First-principles data

Zn on the Ni site at the (110) twin boundary in MnP-type NiSi, Ni-site substitution, d = 2.7 Å from the GB plane, GB area per solute 0.68 nm² by r2SCAN (remark: not checked against measurements) → segregation energy from a substitutional site in bulk NiSi (negative if bound) -0.13 eV
rhombohedral Lu2Zn17 (#166), relaxed using the r2SCAN functional by r²SCAN + Boltzmann transport with a constant mean free path (remark: this method missed its lab check; the mean Hall coefficient's sign depends on the scattering that is assumed; the bands' parts of the mean Hall coefficient nearly cancel, so unequal scattering could change even its sign) → ordinary weak-field Hall coefficient at 295 K (negative if electron-like) (field along a) 1.09 ×10⁻¹⁰ m³/C, ordinary weak-field Hall coefficient at 295 K (negative if electron-like) (field along c) 3.16 ×10⁻¹⁰ m³/C, ordinary weak-field Hall coefficient at 295 K (negative if electron-like) (averaged over directions) 1.78 ×10⁻¹⁰ m³/C
grain boundary diffusion of Cr along the Σ5 (310)[001] symmetric tilt grain boundary in fcc Au by RPBE (remark: the same calculation in r2SCAN missed its lab check; may depend on the cell's width; metastable, as the host can rebuild around the defect) → segregation energy from its most stable site in bulk Au (negative if bound) -0.01 eV
MeSO3H adsorbed on bare Cu(111), molecular adsorption, coverage 1.14 nm⁻² by r²SCAN+rVV10 → shortest bond from adsorbate O to surface Cu 2.13 Å, largest change in S-O bond length on adsorption 0.033 Å, largest change in O-H bond length on adsorption 0.028 Å
InGaZnO4 (amorphous), O atom (bonded to 1 Ga and 2 Zn; 2.77 Å from the defect) at an O vacancy holding one H (charge +1; as H on metal; the missing O was bonded to 1 Ga and 2 Zn; nearest metals Zn at 1.8 Å, Zn at 2.6 Å, Ga at 3.5 Å, Zn at 3.6 Å and Zn at 3.6 Å) by HSE06 on r²SCAN geometries (remark: such values missed their lab check; a learned potential made the glass; includes a lasting rearrangement of the glass) → quadrupole coupling C_Q of ¹⁷O 4.29 MHz
dissociative ionization of gaseous PtOCl into PtO + Cl⁺ + 2 e⁻ by electron impact by r²SCAN-D4//ωB97X-D3(BJ) (remark: not checked against measurements; a ground state's spin is unsure) → thermochemical threshold energy at 0 K 16.55 eV
one extra Na atom in amorphous SiC:H containing 42% H, E_F = E_g/2 above the VBM by DD-PBE0 on r²SCAN geometries (remark: not checked against measurements; the glass is a bond-switching model) → most stable charge state 1 e
cubic Co23B6 (#225) by r²SCAN+rVV10//rev-vdW-DF2 (remark: not checked against measurements; a lower electronic state may exist) → harmonic enthalpy of formation at 298 K -0.117 eV/atom
amorphous Ga-Zn-O with Ga:Zn = 2:1, Zn atom (bonded to 4 O; to 5 O without the defect; 2.57 Å from the defect) at an O vacancy (charge +2; the missing O was bonded to 2 Ga and 2 Zn; nearest metals Ga at 1.8 Å, Zn at 2.3 Å, Zn at 2.6 Å, Ga at 2.6 Å and Zn at 3.0 Å) by r2SCAN (remark: such values missed their lab check; a learned potential made the glass; includes a lasting rearrangement of the glass) → quadrupole coupling C_Q of ⁶⁷Zn 23.2 MHz, field-gradient asymmetry η 0.56
layered hexagonal (held flat) GaN with Be on 2.08% of the cation sites and O on 2.08% of the anion sites, stress-free, one quasi-random Ga47BeN47O cell by r2SCAN (remark: not checked against measurements) → lattice constant a 3.289 Å, lattice constant c 4.774 Å
V_O defect in the vicinity of the interface between Al2O3 and the As-terminated (001) surface of In0.5Ga0.5As, 1.0 Å into the amorphous Al2O3 from interface 1, the upper As-terminated (001) face of In0.5Ga0.5As against Al2O3, total charge 0, reaction: the O vacancy + H2 → 2 H on its cations by HISS (remark: one path at one site in one model; not checked against measurements) → forward barrier 0.70 eV
columnar-ordered B-substituted wurtzite AlN (B on 8.33% of cation sites, filled columns parallel to the c axis), fully relaxed Al44B4N48 supercell by PBEsol → longitudinal sound speed along c at open circuit 10.92 km/s